compound & symmetry & system & theory & remark & result \\
\hline
MoAu7 & Fm-3m & - & optB88-vdW & doubtful: the run may have ended in a false, metastable or unconverged electronic or spin state & density of states within about 0.2 eV of the Fermi level 1.274 states/eV per atom; largest spin moment on one atom 0.000 μB \\
Ru3SiGe4 & P3m1 & -2.25% biaxial strain in the (0001) plane, other dimensions held & r²SCAN & - & density of states within about 0.2 eV of the Fermi level 0.681 states/eV per atom; energy relative to the unstrained cell 15.68 meV/atom; mean in-plane stress, positive in tension -6.371 GPa \\
VMnNiSi & F$\bar{4}$3m & under 16 GPa & PW91 & - & density of states within about 0.2 eV of the Fermi level 1.205 states/eV per atom; mean Fermi velocity 1.893 10⁵ m/s; spin polarisation near the Fermi level 10.29 %; largest spin moment on one atom 0.357 μB \\
ordered PtGe$_{0.5}$Si$_{0.5}$ & Pmc2$_{1}$ & biaxial ε$_{∥}$ = -1.5%, (001) plane & PW91 & - & density of states within about 0.2 eV of the Fermi level 0.239 states/eV per atom \\